With DFT-PBEsol, we obtain for a neutral missing gallium atom (site 1 of 3) in ordered Ga$_{0.375}$Al$_{0.625}$P$_{0.25}$As$_{0.75}$ (R3m, #160) (48-atom supercell, referenced to the pure elements) (remark: doubtful) a formation energy of 3.3 eV. With DFT (LDA), we obtain for Au substituting for Mg in MgHfN2 (I41/amd) (1 in 8) (remark: doubtful) a net spin moment of the cell of 0.296 μB and a largest spin moment on one atom of 0.102 μB.